Computed values

the aqueous oxidation of the Ge-Si bond of Ge(SiH3)3-SiH3 (a cluster model of SiGe) by HO2⁻, 3 further explicit waters, etchant at 1 mol/L, multistep oxidation | ωB97M-V/SMD//B3LYP-D4 (remark: this method missed its lab check; no saddle was found, so a constrained structure stands in for it) | free energy of the second transition state (Ge–Si bond breaking) relative to the isolated reactants at 25 °C: 2.2 kJ/mol